{"formula": "monoclinic HfO2", "sg": "P21/c", "case": "La on Hf's site next to a vacancy of O, charge 0, spin 1/2, on the O site with 3 Hf at a mean 2.08 Å, about C1 symmetry, nucleus: O with 4 Hf at 2.15 to 2.29 Å, 2.17 Å from the atom with the most spin", "xc": "DD-PBE0 on HSE06 geometries", "isotropic ¹⁷O HFCC [MHz]": -18.9, "¹⁷O dipolar hyperfine coupling T (A∥ = a_iso + 2T) [MHz]": -5.57, "quadrupolar coupling constant χ of oxygen-17 [MHz]": 0.55, "site spin magnetisation (Voronoi-cell integration) [electrons]": 0.087}
{"formula": "α-quartz silica", "sg": "P3_221, #154", "case": "Zr_Si, charge -1, spin 1/2, about C2 symmetry, nucleus: O with 2 Si at 1.60 to 1.63 Å, 3.56 Å from the atom with the most spin, mean of 2 alike", "xc": "DD-PBE0 on HSE06 geometries", "remark": "a lower, rearranged state exists", "isotropic ¹⁷O HFCC [MHz]": -12.7, "¹⁷O dipolar hyperfine coupling T (A∥ = a_iso + 2T) [MHz]": -0.81, "quadrupolar coupling constant χ of oxygen-17 [MHz]": -5.58, "site spin magnetisation (Voronoi-cell integration) [electrons]": 0.023}